Simulation summary

Formula & Space group & System & Functional & Remark & Result \\
\hline
α-Al₂O₃ & No. 167 & complex formed by a substitutional Hf impurity at the Al site and an interstitial H atom, charge 0, C3 symmetry, local vibrational mode: the 2nd highest of 2, 2-fold degenerate & RPBE at r²SCAN's lattice & - & harmonic wavenumber 1193 cm-1 \\
the reaction Ru(dmpd)* + O* → Ru* + CH3C(CH2)CHC(CH3)CH2O* on Ru(0001) & - & dmpd: 2,4-dimethylpentadienyl & harmonic transition-state theory on optB88-vdW//rev-vdW-DF2 & the same calculation in rev-vdW-DF2 missed its lab check on barriers; the saddle is only one stage's, and another may be higher; DFT didn't follow the whole path; the saddle is mainly another motion than the bond's breaking & log10 of the forward rate constant in s⁻¹ (200 °C, per site at unit coverages) -13.1; log10 of the forward rate constant in s⁻¹ (300 °C, per site at unit coverages) -8.7; log10 of the forward rate constant in s⁻¹ (400 °C, per site at unit coverages) -5.6; log10 of the backward rate constant in s⁻¹ (300 °C, per site at unit coverages) -0.2 \\
InGaZnO4 (R3m) with W on 11.1% of the Zn sites (1.4×10²¹ cm⁻³) & - & crystal with Ga and Zn in separate layers, periodic array of neutral dopants, at the undoped r2SCAN lattice, site symmetry m, no spin-orbit coupling & HSE06 on r²SCAN geometries & not checked against measurements & Fermi level above the conduction band edge (undoped host with as many electrons in rigid bands) 1.896 eV; density of states at the Fermi level (undoped host with as many electrons in rigid bands) 3e+21 per eV per cm³ \\
gaseous BCl(NMe2)⁺ & - & singlet, cation of: chloro(dimethylamido)boron & ωB97X-D3(BJ) & - & zero-point energy 2.412 eV \\
c-Si & - & Zn–vacancy pair, global-minimum configuration found for each charge state & r²SCAN & the spin is unsure & relaxation volume (charge -2, Fermi level at the valence band top) -10.7 Å³; relaxation volume (charge -2, Fermi level at the conduction band bottom) -5.1 Å³; slope of the formation energy with tensile biaxial strain in the (001) plane (charge -2, Fermi level at the valence band top) 82 meV/%; slope of the formation energy with tensile strain under uniaxial stress along [110] (charge -2, Fermi level at the valence band top, minimum over orientations) 14 meV/%; slope of the formation energy with tensile strain under uniaxial stress along [110] (charge -2, Fermi level at the valence band top, maximum over orientations) 63 meV/% \\
Ruddlesden-Popper Ca3Hf2O7 & - & (001) film at -2% biaxial strain, space group Cmc21, the ideal Ruddlesden-Popper cell's axes a ≤ b & PBEsol & not checked against measurements & mean polar displacement of Hf along a 0.028 Å; mean polar displacement of Hf along b 0.028 Å; mean polar displacement of Hf along c 0.000 Å; ionic polarization from formal charges 11.6 μC/cm² \\
the aqueous cleavage of the Si-Si bond of SiH2(SiH3)-SiH3 (a cluster model of silicon) by F⁻ & - & 1 further explicit water, etchant at 1 mol/L, associative path & LC-ωPBE-D3(BJ)/SMD//B3LYP-D4 & this method missed its lab check; the change with temperature is unreliable; rough, as its top isn't a saddle; with so few waters the separated reactants lie too high, so the etchant seems too reactive & log10 of the Eyring rate per bond in s⁻¹ (80 °C, 1 mol/L of etchant) -0.4 \\
amorphous 2:1:2 indium-gallium-zinc oxide & - & In atom (neighbours O at 2.06, 2.11, 2.12, 2.14 and 2.18 Å; nearest metal Zn at 3.00 Å; 4.64 Å from the defect) at an O vacancy (charge +1; the missing O was bonded to 3 In and 1 Zn; nearest metals In at 2.0 Å, Zn at 2.1 Å, In at 2.2 Å, In at 2.6 Å and Zn at 3.6 Å) & LAK on r²SCAN geometries & not checked against measurements; a learned potential made the glass; the isotropic part lacks core polarization; this form is never the stable one in HSE06 & isotropic ¹¹⁵In hyperfine coupling 81.0 MHz; principal ¹¹⁵In hyperfine value (smallest in size) 76.1 MHz; principal ¹¹⁵In hyperfine value (middle in size) 76.4 MHz; principal ¹¹⁵In hyperfine value (largest in size) 90.6 MHz \\
a-InGaZnO (In:Ga:Zn = 3:1:2) with one O atom replaced by N & - & charge 0, with N bonded to Ga at 1.94 Å, In at 2.05 Å, In at 2.16 Å, In at 2.63 Å & r²SCAN & a learned potential made the glass & Bader charge of that N -1.22 e \\
amorphous SiO₂ film surface with an areal OH density of 4.1/nm² & - & reaction O-H* + Hf(NMe2)4 → O-Hf(NMe2)3* + HNMe2 (Hf(NMe2)4 = tetrakis(dimethylamido)hafnium) at a full inhibitor layer of HCOOH (bound by HCOOH + OH* → CHO2* + H2O; 4.1 per nm²), less one molecule per cell,, 1.45 nm² surface unit cell, gas-phase pressure of 10 Pa & transition-state theory on ωB97M-V//r²SCAN+rVV10 & not checked against measurements; one patch of a glass that a learned potential made; the slab has a lower form; with estimated vibrations & Arrhenius activation energy of desorption of the gaseous product (250 °C) 0.48 eV; log10 of the rate constant of desorption of the gaseous product in s⁻¹ (250 °C) 12.1 \\
dissociative splitting of H₂(ads) to 2 H(ads) over Al-terminated Al₃Ti (110) & - & - & harmonic transition-state theory on r²SCAN+rVV10//rev-vdW-DF2 & the same calculation in rev-vdW-DF2 missed its lab check on barriers; DFT didn't follow the whole path & log10 of the forward rate constant in s⁻¹ (200 °C) 5.3; log10 of the forward rate constant in s⁻¹ (300 °C) 6.2; log10 of the forward rate constant in s⁻¹ (400 °C) 6.7; log10 of the backward rate constant in s⁻¹ (300 °C, per site at unit coverages) 7.0; log10 of the reaction probability per collision from the gas (300 °C) -5.1 \\
inward diffusion of O at the Al-terminated θ-CuAl2(001) surface & - & the most weakly bound atom of an adsorbed layer of 9.6 O atoms/nm² (7 per cell), with the others left on the surface, from its most stable site on the surface to that up to 2.15 Å deep & RPBE + harmonic transition-state theory on rescaled rev-vdW-DF2 geometries and vibrations & not checked against measurements; the layer reconstructs the surface, and other reconstructions may be lower; a whole plane shifted sideways, so it may depend on the slab's size & log10 of the rate constant in s⁻¹ (200 °C) 7.2; log10 of the rate constant in s⁻¹ (300 °C) 8.2; log10 of the rate constant in s⁻¹ (400 °C) 9.0 \\
gas-phase protonolysis TS for Nb(CH₃)₃Cl₂ + HCl → Nb(CH₃)₂Cl₃ + CH₄ & - & on the singlet potential energy surface & ωB97X-D3(BJ) & - & magnitude of the imaginary frequency 703 cm-1; total Hirshfeld charge on the first reactant's atoms 0.10 e \\
the aqueous cleavage of the Si-C bond of Si(OH)3-CH2SiH3 (a cluster model of SiC or SiCO) by F⁻ & - & 4 further explicit waters, etchant at 1 mol/L, associative path & ωB97M-V/SMD//B3LYP-D4 & this method missed its lab check & gas-phase electronic part of the Gibbs energy barrier at 25 °C -19.9 kJ/mol; continuum solvation part of the Gibbs energy barrier at 25 °C 93.8 kJ/mol; zero-point part of the Gibbs energy barrier at 25 °C 5.5 kJ/mol; thermal enthalpy part of the Gibbs energy barrier at 25 °C -2.4 kJ/mol; entropic (-TΔS) part of the Gibbs energy barrier at 25 °C 59.5 kJ/mol \\
amorphous Ta₂O₅ film surface with an areal OH density of 4.7/nm² & - & reaction HfI4 → HfI3* + I*, 1.27 nm² surface unit cell & r²SCAN+rVV10 & this method missed its lab check on barriers; a lower path may exist; includes a surface proton's move; one patch of a glass that a learned potential made; the saddle covers only part of the step; the slab has a lower form & activation barrier (from the adsorbed state) 0.84 eV \\
clean MgO(100) surface & - & top Mg atom (originally bonded to 5 O) carrying 1 dmae (the surface has 1 H on its O atoms; dmae = 2-dimethylaminoethoxide), surface unit cell of 1.41 nm² & r²SCAN+rVV10 & - & Bader charge of the Mg atom 1.75 e; total Bader charge of the ligands -0.85 e; outward displacement of the Mg atom 0.17 Å; length of the Mg atom's shortest bond to the surface 2.06 Å; number of the Mg atom's remaining bonds to the surface 5 \\
gas-phase ion-pair formation e⁻ + ZrCp2Cl → ZrCpCl⁺ + Cp⁻ + e⁻ & - & - & ωB97M-V//ωB97X-D3(BJ) & not checked against measurements & thermochemical threshold energy at 0 K 8.99 eV \\
thermal ALD of Al3Ta on Al-terminated Al3Ta(110) from Ta((CH3)3CN)(N(CH3)2)3, then AlH3(N(CH3)3) & - & doses: 10 Pa for 2 s then 100 Pa for 10 s, with 5 s purges & a mean-field microkinetic model on optB88-vdW//rev-vdW-DF2 (worse than guessing on published processes) & this model missed its lab check; growth from the precursor alone may be false; the model has no sink for the precursor's carbon, so any that stays limits growth; some by-products' volatility is assumed; saturation is unsure, as dense layers rebuild the surface; the cycles deposit an excess of the co-reactant's metal, with solid AlN favoured; the co-reactant alone keeps depositing its own metal & net Al growth per cycle (200 °C) 280 atoms/nm²; net Ta growth per cycle (200 °C) 0.00 atoms/nm² \\
amorphous InGaZnO₄ & - & O atom (of a hydroxyl; neighbours In at 2.09 Å (which has 5 O), Zn at 2.09 Å (4 O), In at 2.27 Å (6 O); H at 1.001 Å; 1.0 Å from the defect) at interstitial H (charge +1; as a hydroxyl; nearest metals In at 2.4 Å, In at 2.7 Å, Zn at 2.8 Å, Ga at 2.8 Å and In at 2.9 Å) & r²SCAN with half a core hole & such values missed their lab check; a learned potential made the glass & shift of the onset of the O K-edge absorption (relative to the same atom without the defect) 2.10 eV; shift of the centroid of the O K-edge absorption (relative to the same atom without the defect) 1.40 eV \\
SiClF(ads) → SiF(ads) + Cl(ads) on Si-terminated Mo₅Si₃(110) & - & - & harmonic transition-state theory on r²SCAN+rVV10//rev-vdW-DF2 & the same calculation in rev-vdW-DF2 missed its lab check on barriers & log10 of the forward rate constant in s⁻¹ (200 °C) 2.7; log10 of the forward rate constant in s⁻¹ (300 °C) 4.4; log10 of the forward rate constant in s⁻¹ (400 °C) 5.6; log10 of the backward rate constant in s⁻¹ (300 °C, per site at unit coverages) 2.4 \\
the aqueous cleavage of the Si-O bond of Si(OH)2F-OSi(OH)3 (a cluster model of SiO2) by water (helped by NH4⁺) & - & 3 further explicit waters, etchant at 1 mol/L, associative path & ωB97M-V/SMD//B3LYP-D4 & this method missed its lab check & electronic energy of the third intermediate relative to the separated reactants (adduct) -26.2 kJ/mol; electronic energy of the fourth transition state relative to the separated reactants (Si-O breaks) -24.4 kJ/mol; electronic energy of the product complex relative to the separated reactants -50.7 kJ/mol \\
gas-phase ligand exchange MoH2Cp2 + SiH2I2 → MoHCp2I + SiH3I & - & - & transition-state theory with Eckart tunneling on r²SCAN-D4//ωB97X-D3(BJ) & not checked against measurements; part of the path wasn't followed, so the barrier may be higher & log10 of the rate constant in cm³ molecule⁻¹ s⁻¹ (100 °C, high-pressure limit) -27.8; log10 of the rate constant in cm³ molecule⁻¹ s⁻¹ (200 °C, high-pressure limit) -25.1; log10 of the rate constant in cm³ molecule⁻¹ s⁻¹ (300 °C, high-pressure limit) -23.3; log10 of the rate constant in cm³ molecule⁻¹ s⁻¹ (400 °C, high-pressure limit) -22.1 \\
polar orthorhombic (Pca21) HfO2 with Ti on 6.25% of the cation sites & - & (111) film at 0% biaxial strain, one quasi-random Hf30Ti2O64 cell, single domain, axis 1 the long one and 3 along the polarization as counted from fluorite & r²SCAN+rVV10 & not checked against measurements & elastic constant C11 379 GPa; elastic constant C22 409 GPa; elastic constant C33 400 GPa; elastic constant C23 127 GPa; elastic constant C13 103 GPa; elastic constant C12 141 GPa \\
AlI adsorbed on Al/Sc-terminated Al3Sc(111) & - & - & detailed balance with unit sticking on r²SCAN+rVV10//rev-vdW-DF2 & the same calculation in rev-vdW-DF2 missed its lab check on binding energies & log10 of the desorption rate constant in s⁻¹ (200 °C) -11.1; log10 of the desorption rate constant in s⁻¹ (300 °C) -6.4; log10 of the desorption rate constant in s⁻¹ (400 °C) -3.1 \\